Q: What does r2SCAN give for an Au interstitial defect in cubic diamond (carbon) (remark: the spin is unsure; a lower state may be missing; the guest may have taken a host atom's site)?
A: The unpaired electron count at charge +2 is 1 and the m_loc(Au), q = +2, PAW-sphere projection is 0.19 Bohr magnetons.

Task: estimate the HSE06//r2SCAN+rVV10 result for the removal of one surface atom as ZnBr2(g) on Br-substituted, initially bare wurtzite ZnO(10-10) (6.0 O nm⁻² removed, 2 Br added per O removed) (1.34 nm² cell) (remark: not checked against measurements; an upper bound).
Answer: removal energy at the easiest site found, with any ligands taken from the surface 0.52 eV